Calculated properties

compound  case  functional  remark  result
amorphous indium gallium zinc oxide with an atomic ratio of In:Ga:Zn = 2:2:1  In atom (neighbours O at 2.02, 2.07, 2.09, 2.23 and 2.37 Å; nearest metal Ga at 3.28 Å; 2.66 Å from the defect) at interstitial H (charge +1; as a hydroxyl; nearest metals Ga at 2.4 Å, In at 2.6 Å, In at 2.7 Å, In at 3.0 Å and Ga at 3.3 Å)  HSE06 on r²SCAN geometries  such values missed their lab check, which had only other elements; a learned potential made the glass; includes a lasting rearrangement of the glass  ¹¹⁵In quadrupolar coupling constant C_Q -324 MHz; quadrupolar asymmetry 0.87
bare Mo(110)  surface Mo atom (bonded to 10 Mo, and to O and C of the adsorbate; 0.1 Å above the adsorbate-free surface's top heavy atom; one of 3 alike) beside reacted tricarbonyl(2,3-dimethylbutadiene)ruthenium (split into C8H10O2Ru (on Mo) and CO (on Mo)), coverage 0.89 per nm²  RPBE ΔSCF on r²SCAN+rVV10 geometries  its lab check passed, but had no case like this; other products may be lower  Mo 3d5/2 core-level binding energy relative to EF (calibrated against one experimental peak) 227.98 eV; molybdenum 3d5/2 core-electron binding energy shift (ΔCEBE) from the same level in the substrate 0.09 eV